When nitrogen incorporated in place of oxygen in the amorphous InGaZnO₄ network (charge -1, as a nitride ion, with N bonded to Ga at 1.85 Å, Ga at 1.88 Å, Zn at 1.98 Å, In at 2.28 Å) is calculated with r2SCAN (remark: a learned potential made the glass), the highest harmonic LVM wavenumber of the defect in a rigid host is 763 cm-1 and the Bader effective charge of that N is -1.62 e.